{"compound": "hcp Y", "space_group": "P63/mmc", "system": "(0001) surface, 13.9 Å film", "method": "DFT-LDA", "electron work function [eV]": 2.73, "experimental value": "Y (hcp, P63/mmc): work function 3.1 eV (polycrystal)"}
{"compound": "anti-NiAs-type niobium mononitride", "system": "(101̄0) facet, 7.7 Å film", "method": "r2SCAN+rVV10", "electron work function [eV]": 3.72, "experimental value": "NbN (phase not stated): work function 3.92 eV"}
{"compound": "orthorhombic CoNiGeSi", "space_group": "Pmc2₁", "system": "(010) facet, 11.8 Å film", "method": "DFT (r2SCAN)", "electron work function [eV]": 4.29}
{"compound": "orthorhombic PtCo₂Si₆", "space_group": "Immm", "system": "(001) facet, 5.8 Å film", "method": "vdW-DF-cx", "electron work function [eV]": 4.80}
{"compound": "GeIn₂Te₄", "system": "2D form", "method": "DFT-LDA", "electron work function [eV]": 5.31}
{"compound": "orthorhombic FeCoB", "space_group": "Fmmm", "system": "(110) facet, 3.5 Å film", "method": "DFT (PBEsol)", "electron work function [eV]": 4.51}
{"compound": "HfSnSe4", "space_group": "I41/a", "system": "(001) surface, 10.3 Å film", "method": "DFT (PBE)", "electron work function [eV]": 5.93}
{"compound": "WTiN2", "space_group": "P-3m1", "system": "(10-10) surface, 9.9 Å film", "method": "DFT (PBEsol)", "electron work function [eV]": 3.91}